Simulation summary

Formula & Symmetry & Case & Theory & E_f(defect) at EF = (EV + EC)/2 for the most favorable chemical potentials [eV] \\
\hline
Be12GeSi8B3C9N3 & P63cm & interstitial H & the study of a defect (r2SCAN, against HSE06's band edges) & 2.44 \\
Ca2RhNbO6 & P21/c & substitutional Na on the Ca site & the study of a defect (r2SCAN, against HSE06's band edges, with one trapped carrier's self-interaction removed) & 0.08 \\